DFT results

Calculations on RuIrCu (P4/nmm) with DFT-PBEsol yield a volume of 13.0 Å^3/atom.
With rev-vdW-DF2, we obtain for Hg on the Zn site (HgZn) in ordered Mg$_{0.75}$Zn$_{0.25}$Pt (C2/m) (1-in-4 replacement) a density of states N(E) averaged over approximately E$_F$ ± 0.4 eV of 0.253 states/eV per atom.
Calculations on Rh substituting for Ni in B2 NiMn (Pm-3m) (1 in 16) with r2SCAN+rVV10 yield a density of states N(E) averaged over approximately E$_F$ ± 0.4 eV of 0.440 states/eV per atom, a spin polarization ratio near the Fermi energy of -27.22 %, a M$_{tot}$ per cell of 76.42 Bohr magnetons and a largest atomic spin magnetic moment of 3.866 Bohr magnetons.
Calculations on the (100) surface of AcOCl (P4/nmm) (8.4 Å film) with DFT-r2SCAN yield an E$_{surf}$ of 0.74 J/m².
Calculations on a freestanding sheet of Ti$_3$Te$_2$ (I4/mmm) (1L) with vdW-DF-cx yield a density of states N(E) averaged over approximately E$_F$ ± 0.2 eV of 0.863 states/eV per atom.
With OFR2, we obtain for Nb substituting for Sc in ScB4 (P4/mbm) (1 in 8) a density of states N(E) averaged over approximately E$_F$ ± 0.4 eV of 0.154 states/eV per atom.
With PBEsol+DMFT, we obtain for Co substituting for V in CrV2S4 (P-1) (1 in 8) a largest screened d-shell local moment in the paramagnetic phase of 2.816 Bohr magnetons and a largest unscreened (instantaneous) d-shell local moment of 3.135 Bohr magnetons.
With r2SCAN+SOC, we obtain for a neutral Nb vacancy (next to 3 Mo, 6 Nb, 1 Ta and 4 W) in TaNb3W3Mo (R3m) (32-atom cell, from the pure elements) an E$_f$ of 3.92 eV.
With DFT-r2SCAN, we obtain for substitutional Te (TeSi) in hexagonal diamond elemental silicon (P6$_3$/mmc) (1-in-72 replacement) a lattice parameter along the a axis of 3.855 angstrom, a c-axis length of 6.321 angstrom, an average bond length at the dopant site (4 nearest neighbors) of 2.641 angstrom and a ΔV$_{atom}$/V$_{atom}$ of 0.775 %.
With DFT-PBEsol, we obtain for a (100)-oriented slab of RuZn$_3$ (thickness: approx. 7 Å) a calculated energy band gap of 0.00 eV.
With HSE06+BSE, we obtain for ordered Rb$_{0.5}$Li$_{0.5}$Br (Immm) an index of refraction at 589 nm (excitons included) of 1.843.
With DFT-HSE06, we obtain for KCuHfS$_3$ (Cmcm) a volume of 21.5 Å^3/atom.